First-principles data

SnSi3O8 in Imm2, No. 44 | PBE (remark: doubtful: it includes the strain energy of another functional's geometry) | total energy with respect to the Cmmm-ordered phase 3.596 meV atom⁻¹
LaSc3N4 in Cmmm, Imma order with 42% unlike pairs | PBEsol (remark: doubtful: it includes the strain energy of another functional's geometry) | total energy with respect to the Cmmm-ordered phase -0.001 meV atom⁻¹
MgZnO2 in C2/m, No. 12 | r2SCAN (remark: doubtful: it includes the strain energy of another functional's geometry) | total energy with respect to the Cmmm-ordered phase -2.786 meV atom⁻¹
WMo in R-3m | WC (remark: doubtful: it includes the strain energy of another functional's geometry) | total energy with respect to the Cmmm-ordered phase -2.143 meV atom⁻¹
TaMo in I41/amd, No. 141 | PET-OMat-S (machine-learned potential) | total energy with respect to the Cmmm-ordered phase 3.963 meV atom⁻¹
SnGe2SiO8 in Cmm2, No. 35 | rigid-ion Morse (force field) | total energy with respect to the Cmmm-ordered phase -1.081 meV atom⁻¹
Y3AlN4 in I4/mmm, No. 139, ordered Immm structure with 50% unlike-atom pairs | WC (remark: doubtful: it includes the strain energy of another functional's geometry) | total energy with respect to the Cmmm-ordered phase 23.50 meV atom⁻¹
TiNb in Pm-3m, No. 221 | rev-vdW-DF2 (remark: doubtful: it includes the strain energy of another functional's geometry) | total energy with respect to the Cmmm-ordered phase 31.54 meV atom⁻¹